Ni₃Sn₄ (001) (C2/m, monoclinic), 10.0 Å thick layer / DFT-r2SCAN / mean distance to the nearest neighbour 2.543 Å / distance between the film's outermost nuclei 8.122 Å / shortest distance between two atoms 2.462 Å
As₂Sb₂SeS₅, free-standing 2D crystal / HSE06@PBE / theoretical band gap 0.84 eV
CsCuCl₂Br (100) (Cmcm, orthorhombic), 10.8 Å thick layer / DFT-PBE (remark: doubtful: it includes the strain energy of another functional's geometry) / surface energy 0.17 J/m²
willemite-II Si3N4 (I-43d), neutral Si vacancy, 28-atom cell / DFT-PBEsol / mean outward shift of the defect site's first shell of neighbours 0.122 Å / largest shift of a host atom 0.159 Å